Calculated properties

c-elemental silicon, interstitial C atom next to an interstitial H atom (C_i–H_i), charge state -1
functional: r2SCAN meta-GGA
remark: such values missed their lab check; one k-point can split like atoms by about 0.3 eV; the frozen core may make Si's shifts 10 to 20% too large
initial-state ΔEB(Si 2p), defective minus perfect crystal, for a single atom 3.9 Å from the defect centre (highest signed value of 3 site types there): -0.29 eV
Si 2p binding energy shift relative to defect-free bulk in the initial-state approximation (single atom 4.5 Å from the defect centre): -0.42 eV
Si 2p binding energy shift relative to defect-free bulk in the initial-state approximation (single atom 5.2 Å from the defect centre): -0.37 eV

4H-SiC (space group P63mc), Ge on Si's site next to a vacancy of C, 4H polytype, charge +2, on the C site with 4 Si at 1.89 Å and the Si site with 4 C at 1.89 to 1.90 Å
functional: r2SCAN meta-GGA
remark: such values missed their lab check; the frozen core may make Si's shifts 10 to 20% too large
mean initial-state Si 2p binding energy shift of 2 atoms at 2.5 Å from the defect centre, relative to the pristine crystal: 1.42 eV
Si 2p binding energy shift relative to defect-free bulk in the initial-state approximation (single atom 2.6 Å from the defect centre): 1.53 eV

β-trisilicon tetranitride, O-on-N substitution next to a P-on-Si substitution (O_N–P_Si), defect charge -2, at the N position coordinated by 3 silicon atoms at 1.73 Å
functional: r2SCAN meta-GGA
remark: such values missed their lab check; the frozen core may make Si's shifts 10 to 20% too large
Si 2p binding energy shift relative to defect-free bulk in the initial-state approximation (single atom 3.3 Å from the defect centre): -1.82 eV

α-quartz silicon(IV) oxide (space group P3_221), Hf-on-Si substitution next to an interstitial F atom (Hf_Si–F_i), charge state -1
functional: r2SCAN meta-GGA
remark: such values missed their lab check
Si 2p binding energy shift relative to defect-free bulk in the initial-state approximation (single atom 3.0 Å from the defect centre): -1.36 eV
O 1s binding energy shift relative to defect-free bulk in the initial-state approximation (single atom 3.1 Å from the defect centre): -0.75 eV
initial-state O 1s ΔBE referenced to the defect-free host (1 atom, distance to defect center 3.2 Å, algebraic minimum over 2 nonequivalent sites at that distance): -0.99 eV
initial-state O 1s core-level binding energy shift relative to the pristine crystal for an atom 3.2 Å from the defect center (higher value of 2 inequivalent site types at that distance): -0.93 eV
Si 2p binding energy shift relative to defect-free bulk in the initial-state approximation (single atom 3.3 Å from the defect centre): -0.76 eV
O 1s binding energy shift relative to defect-free bulk in the initial-state approximation (single atom 3.4 Å from the defect centre): -0.80 eV